Calculated properties

According to r2SCAN+rVV10 with HSE06 band edges, WSi2N4 on SnSb2Te4 (remark: this method failed a lab check: barrier for holes) has a hole barrier from the lower sheet into the upper of 0.749 eV.
At the r2SCAN+rVV10 with HSE06 band edges level, P42/mnm MgTa2O6(101) on R3m InGaZnO4(11-20) shows a valence offset (film less substrate) of -0.351 eV and a conduction offset (film less substrate) of 1.11 eV.
According to r2SCAN+rVV10 with HSE06 band edges, Pnnm OsP2(010) on Pn-3m Cu2O(111) has a valence offset (film less substrate) of -0.226 eV and a conduction offset (film less substrate) of -0.801 eV.
At the HSE06+SOC level, the junction between InAlN (In content 12.5%) and GaN on GaN(0001) (remark: this method failed a lab check: barrier for holes) shows a hole barrier from the first layer into the second of -0.465 eV.
According to HSE06 with r2SCAN's spin-orbit shift, monolayer CF stacked on monolayer WSi2N4 has a calculated lower sheet's gap of 2.73 eV and a calculated upper sheet's gap of 4.91 eV.
According to r2SCAN+rVV10, the monoclinic HfZrO4(001) [ferroelectric hafnia (100)]/tetragonal Ba4As2O(001) interface has a work of separation of 1.08 J/m², a shortest distance across of 2.65 Å and an interface dipole of 1.89 eV.
According to r2SCAN+rVV10, the cubic Ge(111)/cubic Si(111) interface has a shortest distance across of 2.39 Å.
At the r2SCAN+rVV10 level, the cubic Mo(110)/cubic ErMg(110) interface shows a work of separation of 3.33 J/m², a shortest distance across of 2.75 Å and a contact potential of 0.992 eV.
At the r2SCAN+rVV10 with HSE06 band edges level, cubic Xe(100) grown on cubic Ca3BiN(100) shows a valence offset (film less substrate) of -6.24 eV and a conduction offset (film less substrate) of 0.0211 eV.
According to DFT-r2SCAN, the Ir2Si/Si(110) contact has an interface energy of -0.158 J/m².
At the r2SCAN+rVV10 level, the tetragonal MgSiAs2(100)/hexagonal GdInO3(11-20) interface shows a work of separation of 1.28 J/m², a shortest distance across of 1.63 Å and an interface dipole of 1.23 eV.
At the r2SCAN+rVV10 with HSE06 band edges level, rhombohedral AgScO2(01-12) grown on tetragonal SnO2(110) shows a valence offset (film less substrate) of 0.958 eV and a conduction offset (film less substrate) of 1.63 eV.
At the DFT-r2SCAN level, Li2AuSn (F-43m) shows a magnetic moment of 0.0 μB per atom.
At the r2SCAN+rVV10 level, the cubic Al(100)/orthorhombic TaB(010) interface, fit 2 shows a work of separation of 4.43 J/m², a shortest distance across of 2.51 Å and a contact potential of 0.00324 eV.
According to r2SCAN+rVV10 with HSE06 band edges, rhombohedral NaN3(01-12) grown on hexagonal BN(0001) has a valence offset (film less substrate) of 0.932 eV and a conduction offset (film less substrate) of 0.651 eV.
According to r2SCAN+rVV10, the cubic Pt(100)/rhombohedral NaRhO2(10-14) interface (remark: this method failed a lab check: work of separation) has a work of separation of 2.09 J/m².
At the DFT-r2SCAN level, Co3Al on top of a-HfO2 (remark: a learned potential made the glass; this method failed a lab check: effective work function on HfO₂) shows an effective work function of 3.97 eV.
According to r2SCAN+rVV10 with HSE06 band edges, tetragonal CaZnF4(001) grown on cubic SrO(100) has a valence offset (film less substrate) of -3.19 eV and a conduction offset (film less substrate) of -0.138 eV.
According to r2SCAN+rVV10, I-42d ZnGeAs2(100) on Pnma CaZrO3(010) has a work of separation of 1.19 J/m², a shortest distance across of 1.80 Å and an interface dipole of 0.638 eV.
At the r2SCAN+rVV10 level, the tetragonal TiAl(110)/rhombohedral Ba2NF(0001) interface, fit 2 (remark: this method failed a lab check: work of separation) shows a work of separation of 1.21 J/m².
According to a dielectric-dependent hybrid+SOC, PbZr0.5Hf0.5O3/BaSnO3 on BaSnO3(001) (remark: this method failed a lab check: barrier for electrons) has an electron barrier from the first layer into the second of -1.58 eV.
At the r2SCAN+rVV10 level, the cubic Na2Se(111)/tetragonal SrO2(001) interface shows a work of separation of 0.331 J/m², a shortest distance across of 2.46 Å and an interface dipole of -0.117 eV.
According to r2SCAN+rVV10 with HSE06 band edges, cubic Nb(110) on a tetragonal CuGaS2(101) substrate (remark: this method failed a lab check: a barrier's change between two metals on one substrate) has an electron barrier of 0.645 eV and a hole barrier of 1.54 eV.
According to r2SCAN+rVV10, the cubic NbIr3(110)/cubic BeTe(110) interface (remark: this method failed a lab check: work of separation) has a work of separation of 2.65 J/m².